compound, symmetry, theory, remark, E_form [eV per atom]
TaAgNiCu, I-4m2, HSE06, doubtful: it includes the strain energy of another functional's geometry, 0.30
Sc₂ZrMg, Pmmm, MS-B86bl, -, 0.04
SbAlPAs, R3m, r²SCAN+D3(BJ)-ATM, -, -0.07
CoGaSn, F-43m, PBEsol, -, -0.15
Hf₂GaN, R-3m, BEEF-vdW, -, -1.03
Sr₂BeAs₂, Cmc2₁, WC, doubtful: it includes the strain energy of another functional's geometry, -0.90
Ti₂Ru₃Ni, R-3m, LAK, doubtful: it includes the strain energy of another functional's geometry, -0.21
CdTi₂Mo, P4/mmm, PBEsol, -, -0.14